First-principles data

- theta-Al2O3, Si-Si pair (Si(Al)–Si(Al)), charge +1, spin 1/2, on the Al site with 4 O at a mean 1.77 Å and the Al site with 4 O at a mean 1.77 Å, about Cs symmetry, nucleus: Al with 6 O at 1.85 to 1.99 Å, 3.28 Å from the atom with the most spin, mean of 2 alike: HSE06 (remark: this charge is never the stable one; the isotropic part lacks core polarization) aluminum-27 A-tensor principal value closest to zero 28.1 MHz, intermediate-magnitude principal value of the ²⁷Al hyperfine tensor 28.1 MHz, aluminum-27 A-tensor principal value with the largest magnitude 33.1 MHz
- Al2Sc (Fd-3m), free-standing 0.8 nm diameter [110] nanowire, 15 atoms per repeat, as Al10Sc5: RPBE on rescaled r2SCAN geometries maximum atomic magnetic moment 0.39 Bohr magnetons, lowest signed atom-resolved magnetic moment (positive along the largest moment) 0.00 Bohr magnetons, net magnetic moment per 15-atom cell (sum of atomic moments) 1.33 Bohr magnetons